First-principles data

Formula  Space group  Case  Method  Remark  Result
ScCuGe  P-62m  -  DFT-HSE06  doubtful: it includes the strain energy of another functional's geometry  E_f -0.74 eV atom⁻¹
HgAs2  P-3m1  (11-20) surface, 5.5 Å film  DFT-HSE06  -  calculated band-gap energy 0.00 eV